bare W(110), surface W atom (bonded to 10 W, and to O of the adsorbate; level with the adsorbate-free surface's top heavy atom; one of 3 alike) beside adsorbed atomic O, coverage 0.88 per nm² by r²SCAN+rVV10 → W-W bond length (min) 2.71 Å, maximum W–W bond length 3.16 Å, W–O bond length to the adsorbate 2.06 Å